Y4P3 in I4/mmm by r2SCAN+rVV10 → theoretical E_gap 0.00 eV